With DFT-LDA, we obtain for Pb2BiTaO6 (space group Pmm2) (remark: doubtful: it includes the strain energy of another functional's geometry) a formation energy of -1.95 eV/atom.